Calculated properties

Crystal & System & Method & Remark & Shortest bond from adsorbate Mg to surface W [Å] \\
\hline
MgCp2 adsorbed on bare W(110) & coverage 0.88 × 10¹⁴ cm⁻², molecular state & rev-vdW-DF2 & partly dissociated, with a bond stretched by over 18% & 2.69 \\